Th3P4-type Ti₃N₄ [I4̄3d] by r2SCAN => lowest optical phonon at the zone centre (negative if imaginary) 101.9 cm⁻¹
Zr₃GeO₈ [I4̄2m] by r2SCAN => lowest optical phonon at the zone centre (negative if imaginary) 133.5 cm⁻¹, mean lattice thermal conductivity at 300 K 4.644 W/(m K), lattice thermal conductivity along the c axis at 300 K 4.261 W/(m K), mean lattice thermal conductivity at 300 K with a single isotope of each element 4.672 W/(m K)